Simulation summary

single H2O inserted into amorphous In-Ga-Zn oxide (5:1:6 cation ratio) as an intact molecule or an OH pair, at a site beside a void where it rests at charge 0 as two hydroxyls, with O bonded to In at 2.16 Å, In at 2.23 Å, Zn at 2.42 Å, and O bonded to In at 2.17 Å, Zn at 2.19 Å, In at 2.25 Å / HISS (remark: a learned potential made the glass; not checked against measurements, and a related check on crystals missed; one site in one model; includes a lasting rearrangement of the glass) / E(2 OH) − E(intact molecule) -0.90 eV
interstitial H2O (molecular or as 2 OH) in low-density amorphous InGaZnO<sub>4</sub> (ρ = 5.24 g/cm³), at a site beside a void where it rests at charge 0 as two hydroxyls, with O bonded to Zn at 2.10 Å, Zn at 2.25 Å, In at 2.26 Å, and O bonded to Ga at 1.93 Å, Zn at 1.95 Å / HISS (remark: a learned potential made the glass; not checked against measurements, and a related check on crystals missed; one site in one model) / E(2 OH) − E(intact molecule) -0.12 eV
one added water molecule (whole or as two hydroxyls) in amorphous In-Ga oxide (In:Ga = 3:1), at a site beside a void where it rests at charge 0 as two hydroxyls, with O bonded to Ga at 1.95 Å, In at 2.14 Å, In at 2.30 Å, and O bonded to Ga at 1.88 Å, In at 2.24 Å / HSE06 (relaxed in HSE06) (remark: a learned potential made the glass; not checked against measurements, and a related check on crystals missed; one site in one model; includes a lasting rearrangement of the glass) / E(2 OH) − E(intact molecule) -0.85 eV
single H2O inserted into amorphous In-Ga-Zn oxide (3:1:1 cation ratio) as an intact molecule or an OH pair, at a site beside a void where it rests at charge 0 as two hydroxyls, with O bonded to In at 2.20 Å, In at 2.21 Å, In at 2.42 Å, and O bonded to Ga at 1.88 Å, In at 2.16 Å / DFT-HSE06 (remark: a learned potential made the glass; not checked against measurements, and a related check on crystals missed; one site in one model) / E(2 OH) − E(intact molecule) -0.94 eV
single H2O inserted into amorphous In-Ga-Zn oxide (1:4:1 cation ratio) as an intact molecule or an OH pair, at a site beside a void where it rests at charge 0 as a whole molecule, with O bonded to In at 2.31 Å / HSE06 (relaxed in HSE06) (remark: a learned potential made the glass; not checked against measurements, and a related check on crystals missed; one site in one model) / E(2 OH) − E(intact molecule) 0.07 eV
one added water molecule (whole or as two hydroxyls) in amorphous In-Ga-Zn oxide (In:Ga:Zn = 5:1:3), at a site beside a void where it rests at charge 0 as two hydroxyls, with O bonded to Zn at 2.03 Å, In at 2.22 Å, In at 2.31 Å, and O bonded to In at 2.13 Å, In at 2.16 Å, In at 2.43 Å / DD-PBE0 (remark: a learned potential made the glass; not checked against measurements, and a related check on crystals missed; one site in one model) / E(2 OH) − E(intact molecule) -1.51 eV
one added water molecule (whole or as two hydroxyls) in amorphous In-Ga-Zn oxide (In:Ga:Zn = 1:2:1), at a site beside a void where it rests at charge 0 as two hydroxyls, with O bonded to In at 2.12 Å, In at 2.13 Å, and O bonded to Ga at 1.92 Å, Ga at 1.99 Å / DD-PBE0 (remark: a learned potential made the glass; not checked against measurements, and a related check on crystals missed; one site in one model; includes a lasting rearrangement of the glass) / E(2 OH) − E(intact molecule) -0.59 eV
single H2O inserted into amorphous In-Ga-Zn oxide (1:3:2 cation ratio) as an intact molecule or an OH pair, at a site beside a void where it rests at charge 0 as two hydroxyls, with O bonded to Zn at 1.94 Å, In at 2.14 Å, Zn at 2.39 Å, and O bonded to Zn at 2.04 Å, In at 2.18 Å, In at 2.42 Å / DD-PBE0 (remark: a learned potential made the glass; not checked against measurements, and a related check on crystals missed; one site in one model) / E(2 OH) − E(intact molecule) -0.46 eV